Computed values

r²SCAN predicts that vacancy-assisted Mn migration in WC in No. 187 (on C's site, paired with a vacancy of C) has a net atomic charge of Mn from Bader analysis, lowest-energy state of -0.22 e, a Mn magnetic moment in the lowest-energy configuration of 0.0 μB, a relaxation volume in the lowest-energy state of 7.5 Å³, a shortest Mn–C interatomic distance in the most stable configuration of 2.08 Å and a shortest Mn–W interatomic distance in the most stable configuration of 2.22 Å.

r2SCAN+rVV10 predicts that InSe monolayer, free-standing, with one top-side Se point vacancy and one Mn atom (where it lands from below) has a q_Bader(Mn) of 0.79 e, a Hirshfeld moment on Mn of 5.23 μB, a total magnetic moment of 5 μB and a shortest Mn-Se distance of 2.62 Å.